Compound, Space group, Method, Polycrystalline transverse sound velocity [km/s], Debye temperature (elastic) [K]
Hf5TiTe6, P-62m, PET-OMat-S (machine-learned potential), 2.512, 290.5
triclinic In12C2P3N, P1, PET-MAD-S 1.6 (machine-learned potential), 1.742, 211.9
AuRhGeSeS3, C2/m, MACE-MPA-0 (machine-learned potential), 2.144, 264.5
rhombohedral Zr2Nb2Ru, R3m, PET-OMAD-S (machine-learned potential), 2.423, 309.7
monoclinic Sr4AsPClBr, P2/m, PBEsol, 2.251, 238.0
Cu4Pd2Co8NiPt, I4/mmm, MACE-MPA-0 (machine-learned potential), 2.849, 412.2
orthorhombic Li2CdLa3Pd3, Amm2, PET-OMAD-S (machine-learned potential), 1.646, 196.2
orthorhombic Sc3Hf2ZrRu3Ir3, Imm2, r2SCAN, 2.810, 364.2
triclinic Cu2ZnCdGa2S6, P1, r2SCAN, 2.690, 331.5
monoclinic Zr6MoWN12, Cm, PET-OMat-S (machine-learned potential), 3.415, 488.3
monoclinic CoPt3Cu8Al2, Pm, MACE-MPA-0 (machine-learned potential), 2.339, 329.0
monoclinic TiNb2Si3Ge3, C2, HSE06, 4.546, 604.1
monoclinic MgZnCd4S2Se4, Cm, PET-OMAD-S (machine-learned potential), 1.843, 209.7
orthorhombic HfTi2Pt2NiAl3, Amm2, PBEsol, 2.742, 366.5
monoclinic W2Mo2NbCrC6, Cm, SevenNet-l3i5 (machine-learned potential), 3.723, 569.1
tetragonal LaCo2SiP, I4mm, r2SCAN, 3.428, 449.9
orthorhombic La3CeCu2O8, Amm2, MACE-MPA-0 (machine-learned potential), 2.838, 391.0
Ba2BiAs5, Cm, MACE-MPA-0 (machine-learned potential), 1.629, 174.4
triclinic RbLiH2BrCl3, P1, PET-MAD-S 1.6 (machine-learned potential), 1.594, 182.8
InGa3AsBiSb2, Fmm2, PET-OMAD-S (machine-learned potential), 1.917, 207.0
orthorhombic Ca3Zn3Cd, Imm2, PET-MAD-S 1.6 (machine-learned potential), 2.044, 232.2
monoclinic Y4SnSbS2, P2/m, HSE06, 2.842, 319.4
AgIr2Cu21, P2/m, PET-MAD-S 1.6 (machine-learned potential), 2.327, 339.0
GdAgSi, P-62m, r2SCAN, 2.621, 316.9